Computed values

formula, case, theory, remark, result
amorphous In-Zn-O with In:Zn = 5:1, "O atom (bonded to 2 In and 1 Zn; to 3 In and 1 Zn without the defect; 2.61 Å from the defect) at interstitial H (charge +1; as a hydroxyl; nearest metals In at 2.6 Å, In at 2.7 Å, In at 2.8 Å, In at 2.9 Å and In at 3.0 Å)", r2SCAN, "not checked against measurements; a learned potential made the glass; without the cell's charged background, about 0.2 eV higher per unit of positive charge; with the core hole its sign may differ", initial-state O 1s binding-energy shift (relative to its element's mean in the defect-free film) 0.39 eV; initial-state O 1s binding-energy shift (relative to the same atom without the defect) 0.07 eV
HCHO on Al/Cu-terminated θ-CuAl2(101), -, detailed balance with unit sticking on optB88-vdW//rev-vdW-DF2, the same calculation in rev-vdW-DF2 missed its lab check on binding energies, log10 of the desorption rate constant in s⁻¹ (200 °C) 0.3; log10 of the desorption rate constant in s⁻¹ (300 °C) 3.2; log10 of the desorption rate constant in s⁻¹ (400 °C) 5.2